Simulation summary

Compound & Symmetry & System & Functional & Remark & Result \\
\hline
P42/nmc-phase ZrO₂ whose cation sites are 3.12% Ba and whose O sites are 1.56% vacant, the vacancies compensating the dopant & - & clamped to the polar phase's (001) plane at +1% biaxial strain, in its own lowest orientation, one quasi-random Zr31BaO63 cell & DFT (PBEsol) & not checked against measurements; the tetragonal cell is distorted, and is tetragonal only on average & short lattice constant of the pseudocubic cell 5.091 Å; bpc (apc ≤ bpc ≤ cpc) 5.103 Å; max(apc, bpc, cpc) 5.329 Å \\
product-side complex on the gas-phase ligand-exchange pathway from MoCl₅ + BH₃ to MoHCl₄ + BH₂Cl & - & doublet & ωB97X-V & - & B–Cl distance (bond formed in the reaction) 1.78 Å; Mayer bond index of the B-Cl bond that the reaction creates 1.23 \\
alpha-quartz SiO2 & P3221 & Al on Si's site next to C on Si's site, charge 0, C1 symmetry & RPBE at r2SCAN's lattice & - & d_min(C–O) at the defect 1.252 Å \\
the gas-phase ion-pair formation e⁻ + SbMe2(NCO) → SbMe(NCO)⁺ + CH3⁻ + e⁻ & - & - & ωB97M-V//ωB97X-D3(BJ) & not checked against measurements & thermochemical onset at 0 K 10.24 eV \\
monoclinic HfO2 & P21/c & vacancy of O, charge +1, spin 1/2, on the O site with 3 Hf at a mean 2.08 Å, about C1 symmetry, nucleus: Hf with 6 O at 2.03 to 2.22 Å, with the most spin & PBEsol on HSE06 geometries & - & ∫(ρ↑ − ρ↓) dV over the atom's Voronoi cell 0.247 electrons \\
gas-phase ion-pair dissociation e⁻ + GaOCl → GaO⁺ + Cl⁻ + e⁻ & - & - & B2GP-PLYP-D3(BJ)//ωB97X-D3(BJ) & not checked against measurements & thermochemical onset at 0 K 10.22 eV \\
bare Ru(0001) & - & reaction Ru(dmpd)2 → C14H21Ru* + H* (by C-H scission; Ru(dmpd)2 = bis(2,4-dimethylpentadienyl)ruthenium) at a full inhibitor layer of acetic acid (bound by AcOH → C2H3O2* + ½ H2; 7.6 per nm²), 1.57 nm² cell & rev-vdW-DF2//r2SCAN+rVV10 & not checked against measurements; from a constrained structure, not a true saddle; the inhibitors move aside, over an unknown barrier & apparent barrier (transition state vs. separated reactants) 4.35 eV; activation barrier relative to the adsorbed state 4.79 eV; ΔETS = ETS(with inhibitor) − ETS(without inhibitor), best site on each surface 7.30 eV \\
Dy-doped m-ZrO₂ (P21/c), 18.8 cat% Dy, with 4.69% compensating O vacancies & - & stress-free, one quasi-random Zr26Dy6O61 cell & HSE06 hybrid DFT & - & mean static relative permittivity at constant strain 18.7; smallest eigenvalue of the static εr tensor at zero strain change 16.6; intermediate principal static κ at fixed strain 19.1; ε_max^S (static, largest principal value) 20.2 \\
(101̄4) MnCl₂ surface & - & reaction Mn* + TMEDA(g) → Mn(TMEDA)* (TMEDA = tetramethylethylenediamine) at a top Mn atom (originally bonded to 5 Cl), 1.58 nm² cell & ωB97M-V//r2SCAN+rVV10 & not checked against measurements & reaction energy for uptake of the ligand -1.81 eV \\
gas-phase reaction SiH3Cl → SiHCl + H2 & - & - & r2SCAN+rVV10//PBE0-D3(BJ) & not checked against measurements & molar enthalpy of reaction at 298 K 210.4 kJ/mol \\
tetragonal-phase (P4mm) BaTiO₃(001) with RuO₂-terminated SrRuO₃(001) top and bottom contacts shorted together & - & 21 cation planes thick, ending in BaO, cubic perovskite SrRuO3 strained to fit the film, abrupt single-domain model & r2SCAN+rVV10 & not checked against measurements; a band edge is near the Fermi level in r2SCAN+rVV10, so carriers may spill into the film & polarization perpendicular to the film for the geometry of its central layers, taken at zero electric field 24.8 μC/cm² \\
silicon-I & - & (Cᵢ + Oᵢ) complex, charge +1, Cs symmetry & PBEsol at r2SCAN's lattice & - & mean bond length d_C–Si from the defect C to its 3 nearest Si atoms (64-atom host supercell, 1×1×1 k-mesh) 1.802 Å; mean bond length d_O–Si from the defect O to its 2 nearest Si atoms (64-atom host supercell, 1×1×1 k-mesh) 1.773 Å \\
cubic ruthenium aluminide (RuAl) & Pm3̄m, cubic & substitutional vanadium impurity at the Al site & RPBE + defect scattering theory & not checked against measurements & Δρ0/c in the dilute limit 3.89 μΩ cm per at.% \\
C2H5 adsorbed on Si-terminated TaSi2(10-12) & - & - & RPBE//rev-vdW-DF2 & the same calculation in rev-vdW-DF2 missed its lab check & formation energy (reference species: CH₄(g), H₂(g)) 1.35 eV \\
amorphous indium gallium zinc oxide with an atomic ratio of In:Ga:Zn = 5:1:6 & - & O atom (bonded to 2 In and 2 Zn; 2.76 Å from the defect) at an O vacancy holding two H (charge +2; as one H on metal and a hydroxyl; the missing O was bonded to 1 In, 1 Ga and 1 Zn; nearest metals Zn at 1.7 Å, Ga at 2.0 Å, In at 2.8 Å, Zn at 3.3 Å and Zn at 3.3 Å) & LAK on r2SCAN geometries & such values missed their lab check; a learned potential made the glass & nuclear quadrupole coupling constant C_Q of ¹⁷O 1.85 MHz \\
a-InGaZnO₄ (low density, 5.24 g/cc) & - & O atom (bonded to 1 In, 1 Ga and 1 Zn; 3.55 Å from the defect) at interstitial H (charge -1; as a hydroxyl; nearest metals Zn at 2.4 Å, In at 2.6 Å, In at 3.0 Å, Ga at 3.2 Å and Ga at 3.2 Å) & r2SCAN meta-GGA & such values missed their lab check; a learned potential made the glass; metals trap two of the electrons, and in HSE06 such forms are almost never as stable as charge +1; includes a lasting rearrangement of the glass & nuclear quadrupole coupling constant C_Q of ¹⁷O 5.72 MHz; EFG tensor asymmetry 0.29 \\
TiO₂ (amorphous) & - & reaction Ti-O + H2 → Ti-H + H-O of one molecule with one Ti-O bond, at one 1.82 Å bond picked for a low product, with the attacked Ti bonded to 5 O, and the leaving O to 2 Ti at an angle of 146° to the bond & r2SCAN+rVV10 & this method missed its lab check on reaction energies; a learned potential made the glass; other bonds change too; the search is unsure in glasses with a metal; reducing the cations instead may be far more favourable; the attacked bond doesn't fully break & energy of the product minus that of the free molecule plus the empty glass 0.45 eV \\
single gas-phase pair of neutral Co and Kr atoms & - & lowest electronic state found, head-on collision, by centre-of-mass energy & scalar-relativistic r2SCAN & not checked against measurements; r2SCAN's free Co atom has a configuration that isn't the lowest in CCSD(T) & classical turning point at 1 eV 2.062 Å; classical turning point at 3 eV 1.812 Å; classical turning point at 10 eV 1.534 Å; classical turning point at 30 eV 1.287 Å; classical turning point at 100 eV 1.016 Å \\
GaN(101̄0) surface with one OH on every surface Ga atom and one H on every surface N atom & - & etch step *Ga + *NH2 + HF(g) → *Ga-F + NH3(g) (HF turning NH2 into NH3; once the site has reacted with 1 HF), 0.99 nm² cell & HSE06-D3(BJ)//r2SCAN+rVV10 & the saddle covers only a later part of the step & computed thin-slab energy gap at the reaction saddle point, taking surface states into account 3.81 eV \\
monoclinic HZO (HfZrO₄) & Pc, monoclinic & Ga_Hf, polar orthorhombic phase, Hf and Zr in alternate (001) planes, charge +1, spin 1, about C1 symmetry, nucleus: Hf with 7 O at 2.02 to 2.23 Å, 3.76 Å from the atom with the most spin & HSE06 hybrid DFT & a lower, rearranged state exists; the isotropic part lacks core polarization & ¹⁷⁷Hf HFC principal value Aii (lowest in magnitude) -12.3 MHz; ¹⁷⁷Hf HFC principal value Aii (second largest in magnitude) -12.8 MHz; ¹⁷⁷Hf HFC principal value Aii (greatest in magnitude) -13.5 MHz \\
wurtzite GaN with Mg on 25% of the cation sites and Si on 25% of the cation sites & - & stress-free, one quasi-random Ga24Mg12Si12N48 cell, uniform polarization reversal through the layered hexagonal structure & r2SCAN+rVV10 & - & volume per cation at the transition state 21.09 Å^3; ratio of lattice constants c/a at the transition state 1.343; computed band gap Eg (at the transition state) 1.99 eV \\
amorphous indium gallium zinc oxide with an atomic ratio of In:Ga:Zn = 3:1:2 & - & O atom (bonded to 4 In; 3.44 Å from the defect) at interstitial H (charge +1; as a hydroxyl; nearest metals Ga at 2.7 Å, In at 2.8 Å, In at 2.8 Å, In at 2.8 Å and Zn at 2.9 Å) & LAK on r2SCAN geometries & such values missed their lab check; a learned potential made the glass; includes a lasting rearrangement of the glass & nuclear quadrupole coupling constant C_Q of ¹⁷O 2.45 MHz \\
fluorinated α-Al2O3(0001), with 15.3 bridging F per nm², after adsorbing 2.9 HF per nm² & - & removal of one surface atom as H2O(g), 1.37 nm² cell & HSE06//r2SCAN+rVV10 & not checked against measurements; a rebuilt layer, which a real surface needn't reach; an upper bound & removal energy at the easiest site found, with any ligands taken from the surface 1.27 eV \\
Mo(110)-(2×1) with 0.5 ML of O in threefold hollow sites & - & C atom (bonded to 3 H and N; one of 3 alike) of intact adsorbed NMe3, coverage 0.89 per nm² & PBEsol ΔSCF on r2SCAN+rVV10 geometries & its lab check passed, but had no case like this & C 1s BE (vs. EF, one-point calibration to experiment) 285.43 eV \\
Al₀.₆₇Sc₀.₃₃N in the NaCl (B1) structure containing 8.33% gallium on the metal sites & - & stress-free, one quasi-random Al28Sc16Ga4N48 cell & r2SCAN meta-GGA & the same calculation in r2SCAN+rVV10 missed its lab check & E − Ewz 187.0 meV per formula unit \\
AuCu3-type lanthanum tristannide & - & - & r2SCAN with spin–orbit coupling & not checked against measurements; the lattice has imaginary phonons at 295 K in one or more functionals & ballistic-limit conductance per cross-sectional area, current crossing the (001) plane 0.740 ×10¹⁵ S/m²; ballistic-limit conductance per cross-sectional area, current crossing the (110) plane 0.722 ×10¹⁵ S/m²; ballistic-limit conductance per cross-sectional area, current crossing the (111) plane 0.716 ×10¹⁵ S/m²; ⟨G/A⟩ in the ballistic limit, averaged over all plane normals 0.731 ×10¹⁵ S/m² \\
gas-phase reaction SiH2Cl2 + H2O → SiHCl2(OH) + H2 & - & - & PBE0-D3(BJ) & - & reaction enthalpy change, ΔH_rxn (298 K) -92.0 kJ/mol; reaction entropy at 298 K and 1 bar -24 J/(mol K) \\
Gd,Ge-codoped polar orthorhombic (Pca2_1) Hf₀.₅Zr₀.₅O₂ with Gd on 6.25% and Ge on 3.12% of the cation sites and compensating vacancies on 1.56% of the O sites & - & stress-free, one quasi-random Zr15Hf14Gd2GeO63 cell, uniform polarization reversal with the polar and spacer layers swapping roles & r2SCAN+rVV10 & this method missed its lab check; real films switch at far lower fields & intrinsic coercive field for forward switching, from the steepest slope of the energy path 7.5 MV/cm; intrinsic coercive field from the maximum slope of the switching path, backward 6.1 MV/cm \\
cubic elemental silver (Ag) & Fm3̄m, cubic & Sb_Ag at the (111) CTB & r2SCAN (VASP) & - & relaxation volume far from the fault 2.7 Å^3 \\
bare W(110) & - & reaction Ru(tmm)(CO)3 → C7H5O3Ru* + H* (by C-H scission; Ru(tmm)(CO)3 = tricarbonyl(trimethylenemethane)ruthenium) at a full inhibitor layer of butanethiol (bound by BuSH → C4H9* + S* + ½ H2; 2.7 per nm²), less one molecule per cell,, 1.48 nm² cell, gas at 10 Pa & transition-state theory on optB88-vdW//r2SCAN+rVV10 & not checked against measurements; a lower path may exist; from a constrained structure, not a true saddle; other bonds change too; the inhibitors move aside, over an unknown barrier; the top may be a constrained point on the way into the layer; with estimated vibrations & log10(k/s⁻¹) from the adsorbed state at 250 °C -9.1 \\
N on O's site in amorphous In-Ga-Zn oxide (In:Ga:Zn = 3:2:1) & - & at an O site originally bonded to Ga at 1.84 Å, In at 2.08 Å, In at 2.11 Å & HSE06 (relaxed in HSE06) & a learned potential made the glass; not checked against measurements, and a related check on crystals missed; one site in one model & effective correlation energy U 0.29 eV \\
gas-phase dissociative ionization e⁻ + Ga(allyl)Me2 → GaMe2 + allyl⁺ + 2 e⁻ & - & - & r2SCAN-D4//ωB97X-D3(BJ) & not checked against measurements & thermochemical onset at 0 K 10.61 eV \\